We ran DD-PBE0 on HSE06 geometries on Pd at the Zr position in monoclinic ZrO₂ (charge +2, spin 1, about C1 symmetry, nucleus: O with 3 Zr at 2.17 to 2.25 Å, 2.61 Å from the atom with the most spin) (remark: a lower, rearranged state exists) and found that its isotropic hyperfine parameter a for ¹⁷O is -22.1 MHz, its axial component of the ¹⁷O hyperfine tensor, (A∥ − A_iso)/2 is -60.2 MHz, its eQV_zz/h at the ¹⁷O nucleus is -13.1 MHz and its N↑ − N↓ in the atom's Voronoi cell is 0.788 electrons.
We ran DD-PBE0 on HSE06 geometries on N at the O position paired with F at the O position in theta-Al₂O₃ (charge -1, spin 1/2, on the O site with 3 Al at a mean 1.83 Å and the O site with 4 Al at a mean 1.93 Å, about C1 symmetry, nucleus: O with 3 Al at 1.77 to 1.79 Å, 1.77 Å from the atom with the most spin) (remark: this charge is never the stable one) and found that its isotropic hyperfine parameter a for ¹⁷O is -166 MHz, its axial component of the ¹⁷O hyperfine tensor, (A∥ − A_iso)/2 is -11.9 MHz, its eQV_zz/h at the ¹⁷O nucleus is 2.81 MHz and its N↑ − N↓ in the atom's Voronoi cell is 0.090 electrons.
We ran DFT-HSE06 on F on O's site next to N on O's site in HfO2 (space group Pca21) (charge -1, spin 1/2, on the O site with 3 Hf at a mean 2.10 Å and the O site with 4 Hf at a mean 2.18 Å, about C1 symmetry, nucleus: O with 4 Hf at 2.11 to 2.21 Å, 2.14 Å from the atom with the most spin) (remark: this charge is never the stable one; the electron may be partly the host's own) and found that its isotropic hyperfine parameter a for ¹⁷O is -9.73 MHz, its axial component of the ¹⁷O hyperfine tensor, (A∥ − A_iso)/2 is -7.34 MHz, its eQV_zz/h at the ¹⁷O nucleus is 0.89 MHz, its nuclear quadrupole coupling asymmetry η is 0.83, its N↑ − N↓ in the atom's Voronoi cell is 0.096 electrons and its l = 0 projected spin population in the atom's PAW sphere is 0.001 electrons.